Calculated properties

At the MS-B86bl level, Cs substituting for Ra in RaO (Fm-3m) (1 in 16) (remark: doubtful) shows a total spin magnetic moment of the cell of 0.994 μB. At the r2SCAN level, a (001)-oriented orthorhombic CaPtGa2 surface (Cmcm) (film 10.4 angstroms in thickness) shows a mean nearest-neighbour (NN) spacing of 2.624 angstrom, a geometric slab thickness excluding atomic radii of 9.538 angstrom and a closest atom–atom distance of 2.519 angstrom.